DFT results

Task: estimate the optB88-vdW result for Cd3Ca2Se4Te in Cm.
Answer: volume per atom 26.2 Å³/atom

Task: estimate the PET-OMAD-S+D3(BJ) (machine-learned potential) result for SnTiZrS6 in P3m1 (+1% [11-20] uniaxial strain).
Answer: volume per atom 19.6 Å³/atom

Task: estimate the LDA+U result for AgCuAl2O4 in P-6m2 (-3.6% biaxial strain in the (0001) plane).
Answer: volume per atom 9.5 Å³/atom

Task: estimate the vdW-DF-cx result for MoSeTe in R3m.
Answer: volume per atom 22.2 Å³/atom

Q: What does HSE06 give for FeSi4 in Fmmm?
A: The volume per atom is 13.9 Å³/atom.

Task: estimate the r2SCAN+SOC result for Al2CuV in P4/mmm.
Answer: volume per atom 13.4 Å³/atom

Task: estimate the r²SCAN result for TiNb2Co6Ga3 in Immm.
Answer: volume per atom 12.7 Å³/atom

Q: What does SCAN+rVV10 give for BiSbSe3 in P2/m?
A: The volume per atom is 28.1 Å³/atom.